DFT results

Compound & Symmetry & Theory & Remark & Compression modulus [GPa] \\
\hline
Ta₅Co & Cmmm & PET-OMat-S (machine-learned potential) & - & 191 \\
PdNiGe & P6̄2m & DFT (PBEsol) & - & 190 \\
Cs₂KRbTeSe₅ & Cm & PET-OMAD-S (machine-learned potential) & - & 15 \\
LaPbSbO₆ & P312 & SevenNet-l3i5 (machine-learned potential) & - & 118 \\
W₅RuPt₄ & P4/mmm & PET-OMAD-S (machine-learned potential) & - & 305 \\
FePd₆Zn₅ & C2/m & DFT (PBEsol) & - & 171 \\
BaPd₂Ga & Pmmn & SevenNet-l3i5 (machine-learned potential) & - & 51 \\
Zr3AuN & Pm-3m & DFT (PBEsol) & - & 173 \\
PtAgBi₆ & R3̄ & PET-MAD-S 1.6 (machine-learned potential) & doubtful: it relaxed to a cell whose proportions differ from the given one's by over 8% & 50 \\
Sr₂NF & Fd3̄m & DFT (PBEsol) & - & 62 \\
Ta₂NbWC₂ & P3m1 & PET-OMat-S (machine-learned potential) & - & 243 \\
CsRbH₂Br₄ & I422 & vdW-DF-cx & - & 13 \\
Ga₈N₃As₄Sb & P3m1 & PET-MAD-S 1.6 (machine-learned potential) & - & 82 \\
Cs₂YbCl₄ & I4/mmm & PET-OMat-S (machine-learned potential) & - & 16 \\
Zr₄Fe₂As₃ & Amm2 & PET-OMat-S (machine-learned potential) & - & 137 \\
ScTi₅Co₆ & Immm & PET-OMat-S (machine-learned potential) & - & 141 \\